{"formula": "NiAs-type RhBi", "sg": "P63/mmc", "xc": "r²SCAN", "formation enthalpy [eV per atom]": -0.19}
{"formula": "Bi3NbO5", "sg": "Pc", "xc": "r2SCAN+rVV10", "formation enthalpy [eV per atom]": -1.67}
{"formula": "Sc4Si", "sg": "Cmcm", "xc": "r²SCAN", "formation enthalpy [eV per atom]": -0.33}
{"formula": "NbCo2CdP3", "sg": "Pm", "xc": "r2SCAN+rVV10", "formation enthalpy [eV per atom]": -0.57}
{"formula": "HfMoO4", "sg": "P21/c", "xc": "r2SCAN+U", "formation enthalpy [eV per atom]": -2.93}
{"formula": "TiVO4", "sg": "Amm2", "xc": "r2SCAN+U", "formation enthalpy [eV per atom]": -2.86}
{"formula": "BaSr2Mn2Si4O14", "sg": "C2", "xc": "r2SCAN+U", "formation enthalpy [eV per atom]": -3.05}
{"formula": "TiRuTeO7", "sg": "P63mc", "xc": "r2SCAN+rVV10", "formation enthalpy [eV per atom]": -1.52}